* gas-phase reaction Ga(Me-amd)3 → Ga(Me-amd)2 + Me-amd, Me-amd: N,N'-dimethylacetamidinato: PBE0-D3(BJ) shortest Ga-N bond length to the leaving ligand in the reactant 2.058 angstrom, upper end of the range of Ga–N distances to the leaving ligand in the optimized reactant structure 2.061 angstrom, Σ(Wiberg-Mayer bond orders) to the leaving ligand 0.91, Bader charge of the leaving ligand in the reactant -0.62 e, vertical electronic dissociation energy (unrelaxed fragments) 393 kJ/mol